Simulation summary

Compound  Theory  Ground-state spin multiplicity
gaseous AsF2  ωB97M-V//PBE0-D3(BJ)  2